Computed values

Task: estimate the r2SCAN meta-GGA result for the (110) surface of monoclinic silver lead bromide (Ag2PbBr4) (space group #12) (4.2 Å thick layer).
Answer: surface energy 0.24 J/m2

Q: What does PBEsol+DMFT give for the V_Sb× defect in skutterudite BaFe4Sb12 (34-atom supercell)?
A: The largest lasting moment of a d shell in the paramagnet is 1.517 μB and the largest instantaneous moment of a d shell is 2.108 μB.

Task: estimate the r2SCAN meta-GGA result for the (001) surface of cubic Cr-Al compound Cr2Al3 (space group #213) (12.9 Å thick layer) (remark: doubtful).
Answer: density of states within about 0.2 eV of the Fermi level 0.453 states/eV per atom, spin polarisation near the Fermi level -1.53 % and largest spin moment on one atom 3.385 μB

Q: What does MACE-MPA-0 (machine-learned potential) give for the (001) surface of monoclinic K2TeBr4I2 (space group #12) (12.9 Å thick layer)?
A: The surface energy is 0.04 J/m2.

Q: What does r2SCAN meta-GGA give for the Sb_Pb defect in triclinic lead titanium oxide (Pb2Ti3O8) (space group #2) (1 out of 4)?
A: The substitution energy is 1.19 eV.

Q: What does HSE06 hybrid DFT give for BeMg2SeS2 (space group Cm)?
A: The theoretical band gap is 3.94 eV.

Task: estimate the DFT (PBEsol) result for the (010) surface of Ga2AlB2P5 (space group Cm) (7.1 Å film).
Answer: surface energy 0.96 J/m2

Task: estimate the DD-r²SCANH result for the V_Ge× defect (site 7 of 10) in monoclinic Ge5Si2 (space group #8) (42-atom supercell) (remark: doubtful).
Answer: net spin moment of the cell 2 μB

Task: estimate the DFT (PBEsol) result for a (001)-oriented slab of ordered LaP0.8As0.2 (t_film ≈ 11 Å, surface ∥ parent {110}_cubic).
Answer: density of states within about 0.2 eV of the Fermi level 0.364 states/eV per atom

Task: estimate the DFT (PBEsol) result for tetragonal Co-Ni-Cu compound CoNi2Cu (space group #123).
Answer: density of states within about 0.4 eV of the Fermi level 0.985 states/eV per atom, spin polarisation near the Fermi level -54.37 % and largest spin moment on one atom 1.699 μB

Task: estimate the DFT (PBEsol) result for the V_W× defect in tetragonal ordered W0.5Mo1.5N (space group #115) (24-atom supercell, referenced to the pure elements).
Answer: formation energy 1.17 eV

Q: What does HSE06 hybrid DFT give for the (110) surface of tetragonal Ti-Au-Cu compound TiAu2Cu (space group #123) (4.2 Å thick layer)?
A: The density of states within about 0.2 eV of the Fermi level is 0.315 states/eV per atom and the spin polarisation near the Fermi level is 22.27 %.